DFT results

| Compound | Symmetry | System | Method | Remark | Result |
|---|---|---|---|---|---|
| amorphous As2Se3 | - | reaction As-Se + H2 → As-H + H-Se of one molecule with one As-Se bond, at one 2.44 Å bond picked for a low transition state, with the attacked As bonded to 3 Se, and the leaving Se to 2 As at an angle of 84° to the bond | transition-state theory on r²SCAN+rVV10 | not checked against measurements; a learned potential made the glass; other bonds change too; no tunnelling or back reaction | decadic logarithm of the kinetic prefactor in s⁻¹ with the zero-point vibrational term at 900 °C 11.9 |
| wurtzite ZnO | P63mc | In on Zn's site next to a vacancy of Zn, in its lowest form at each charge | HSE | not checked against measurements | donor level (0/+) above E_v 0.48 eV; pressure coefficient of the energy separation from the VBM up to the (+1/0) level -22 meV/GPa; d[E_C − ε(+1/0)]/dP 38 meV/GPa |
| ferroelectric orthorhombic HfO2 | - | aluminum–scandium complex (Al_Hf–Sc_Hf), charge -1, spin 1/2, about C1 symmetry, nucleus: Sc with 7 O at 2.04 to 2.57 Å, part of the defect, 2.57 Å from the atom with the most spin | PBEsol on HSE06 geometries | this charge is never the stable one; the electron may be partly the host's own | Voronoi spin population of the atom -0.002 electrons |
| first transition state in the aqueous cleavage of the Si-H bond of Si(SiH3)(OH)2-H (a cluster model of silicon) by F⁻ with NH4⁺ | - | 3 further explicit waters, etchant at 1 mol/L, its parts already together, associative path; at this point: Si-F forms | ωB97M-V/SMD//B3LYP-D4 | - | Wiberg bond index (WBI) for the Si-H bond to the departing group 0.86; IAO partial charge of the central Si 1.24 e; IAO charge on the leaving H -0.20 e; Wiberg bond index of the forming Si–F bond 0.15 |
| a Ge dangling bond (backed by two Ge and one Si) near the interface of SiO2 on relaxed Si0.25Ge0.75(001) | - | 0.5 Å into the Si0.25Ge0.75 from interface 2, total charge 0, reaction: Ge-H + HF → Ge-F + H2 | HSE | one path at one site in one model; not checked against measurements | forward activation energy 1.70 eV |
| gas-phase reaction AlMeF2 → AlMeF + F | - | - | a collision-limit estimate on PBE0-D3(BJ) | not checked against measurements | common logarithm of an upper bound on the high-pressure-limit rate constant in s⁻¹ at 200 °C -52.8; common logarithm of an upper bound on the high-pressure-limit rate constant in s⁻¹ at 300 °C -40.6; common logarithm of an upper bound on the high-pressure-limit rate constant in s⁻¹ at 400 °C -32.0 |
| a-In–Ga–Zn–O with cation ratio In:Ga:Zn = 2:1:1 | - | O atom (neighbours Ga at 1.85 Å (which has 4 O), Zn at 1.99 Å (4 O), In at 2.07 Å (4 O); 2.1 Å from the defect) at an O vacancy (charge +2; the missing O was bonded to 2 In and 1 Zn; nearest metals In at 2.5 Å, In at 2.5 Å, Zn at 2.6 Å, Ga at 2.7 Å and Ga at 3.4 Å), broadened by 1 eV, energy scale aligned to the experimental peak of ZnO | LAK with a full core hole on r²SCAN geometries | such values missed their lab check; a learned potential made the glass | X-ray absorption onset E_onset at the O K edge (0.25 Mb criterion) 531.81 eV; centre of gravity of the oxygen K-edge X-ray absorption spectrum over 528–548 eV 538.63 eV; energy of the 1st of 3 peaks in the oxygen K-edge X-ray absorption spectrum 533.4 eV; O K-edge photoabsorption peak location (no. 2 of 3) 542.6 eV; O K-edge absorption peak energy (3rd of 3 peaks) 545.8 eV |
| polar orthorhombic (Pca21) Hf0.5Zr0.5O2 with Sn on 6.25% of the cation sites | - | (001) film at -2% biaxial strain, one quasi-random Hf15Zr15Sn2O64 cell, uniform polarization reversal with the polar and spacer layers swapping roles | GGA-PBEsol | the same calculation in r2SCAN+rVV10 missed its lab check; real films switch at far lower fields | intrinsic coercive field from max. dE/dP along the path, forward switching 15.3 MV/cm; intrinsic E_c from the steepest slope of the path (backward) 15.2 MV/cm |
| p(2×2)-reconstructed Si(100) slab (initially adsorbate-free, tilted dimers) with HCl added at an areal density of 1.7 nm⁻² | - | recoil ejection of SiCl from the surface, center-of-mass impulse on SiCl along the outward normal, with its Si atom 1.94 Å below the highest atom and 3 Si-Si bonds to the substrate, cell area 1.18 nm², T = 0 K | PBEsol on r²SCAN geometries | the same calculation in r2SCAN missed its lab check on differences between elements' cohesive energies | neutral SiCl removal energy at frozen geometry 6.04 eV |
| β-Si3N4 | P63/m | interstitial Ir, charge +2, spin 1/2, about Ci symmetry, nucleus: Si with 4 N at 1.71 to 1.78 Å, 2.8 Å from the atom with the most spin, mean of 2 alike | HSE | the isotropic part lacks core polarization | isotropic ²⁹Si hyperfine parameter A_iso -0.52 MHz; b(²⁹Si) (A∥ = a + 2b) -0.65 MHz |
| dissociation Si3H8* → SiH3SiHSiH3* + H* on the mixed Ru/Si-terminated RuSi(110) surface (CsCl structure) precovered with 2.1 tmm per nm² | - | 0.97 nm² cell, tmm: trimethylenemethane | harmonic transition-state theory on RPBE//rev-vdW-DF2 | an adsorbate has partly split; it may split as it lands; the barrier may be far too high, as the path may not begin at the reactant's lowest pose | log₁₀ of the forward rate constant k_f (s⁻¹) at 200 °C 5.5; log₁₀ of the forward rate constant k_f (s⁻¹) at 300 °C 7.2; log₁₀ of the forward rate constant k_f (s⁻¹) at 400 °C 8.4 |
| the reaction Ti(CH3CH(CH3)O)4* → Ti(CH3CH(CH2)O)(CH3CH(CH3)O)3* + H* on Si/Ti-terminated Ti5Si3(0001) | - | - | RPBE//rev-vdW-DF2 | the program warned about an electronic state | barrier height from the adsorbed reactant to the transition state 1.31 eV; E_TS relative to the gas-phase reactant 0.36 eV |